DFT results

BP₂Ru₃Sc₃ (P-62m, no. 189), (10-10) slab, 16.9 Å film
functional: HSE06
DOS near EF (about ±0.2 eV): 0.264 states/eV per atom

Pt3Ni2Au (P4/mmm), (110) surface, 7.7 Å film
functional: PBEsol
DOS near EF (about ±0.2 eV): 1.421 states/eV per atom
spin polarization around the Fermi energy: -48.68 %
highest spin magnetic moment among all atomic sites: 0.779 μB